Simulation summary

We ran PBEsol on HSE06 geometries on the complex formed by substitutional zirconium on the silicon site and an oxygen monovacancy in α-quartz silicon(IV) oxide (charge +1, spin 1/2, about C1 symmetry, nucleus: Zr with 3 O at 1.89 Å, part of the defect, 3.03 Å from the atom with the most spin) (remark: this charge is never the stable one; the isotropic part lacks core polarization) and found that its axial ⁹¹Zr hyperfine coupling b (A∥ = a + 2b) is -24.3 MHz.